First-principles data

junction between KNbO3 and PbTiO3 (substrate: KTaO3(001)) / a dielectric-dependent hybrid with spin–orbit coupling / hole barrier from the first layer into the second: -1.018 eV / calculated first layer's gap: 2.902 eV / calculated second layer's gap: 2.368 eV